Simulation summary

r2SCAN gives Mg2Pt4Cu2B in I4/mmm a R at λ = 450 nm of 56 %, a R at λ = 550 nm of 52 %, a R at λ = 633 nm of 49 % and a R at λ = 650 nm of 50 %.

r2SCAN predicts that Ge in No. 139 has a R at λ = 450 nm of 52 %, a R at λ = 550 nm of 46 %, a R at λ = 633 nm of 42 % and a R at λ = 650 nm of 41 %.

r2SCAN gives Mg2Ni3P in No. 194 a R at λ = 450 nm of 51 %, a R at λ = 550 nm of 45 %, a R at λ = 633 nm of 50 % and a R at λ = 650 nm of 51 %.

r2SCAN gives Ti4Rh7Ge6 in Im-3m a R at λ = 450 nm of 53 %, a R at λ = 550 nm of 53 %, a R at λ = 633 nm of 52 % and a R at λ = 650 nm of 52 %.

r2SCAN predicts that Sc3Pd2Ge4 in No. 12 has a R at λ = 450 nm of 49 %, a R at λ = 550 nm of 53 %, a R at λ = 633 nm of 51 % and a R at λ = 650 nm of 51 %.

r2SCAN gives HfZr5 in P-62m a R at λ = 450 nm of 61 %, a R at λ = 550 nm of 64 %, a R at λ = 633 nm of 61 % and a R at λ = 650 nm of 61 %.

r2SCAN predicts that Co3Si4 in No. 62 has a R at λ = 450 nm of 45 %, a R at λ = 550 nm of 46 %, a R at λ = 633 nm of 49 % and a R at λ = 650 nm of 49 %.

r2SCAN gives EuAg2Si2 in No. 139 a R at λ = 450 nm of 40 %, a R at λ = 550 nm of 44 %, a R at λ = 633 nm of 44 % and a R at λ = 650 nm of 44 %.

r2SCAN gives CoIrSi in No. 129 a R at λ = 450 nm of 50 %, a R at λ = 550 nm of 53 %, a R at λ = 633 nm of 56 % and a R at λ = 650 nm of 56 %.

r2SCAN predicts that Mg2Hf3Zn2 in Cmmm has a R at λ = 450 nm of 64 %, a R at λ = 550 nm of 64 %, a R at λ = 633 nm of 65 % and a R at λ = 650 nm of 65 %.

r2SCAN gives VCo5Ga2 in I4/mmm a R at λ = 450 nm of 62 %, a R at λ = 550 nm of 56 %, a R at λ = 633 nm of 57 % and a R at λ = 650 nm of 57 %.

r2SCAN predicts that La5Co2Al3 in No. 63 has a R at λ = 450 nm of 54 %, a R at λ = 550 nm of 58 %, a R at λ = 633 nm of 58 % and a R at λ = 650 nm of 58 %.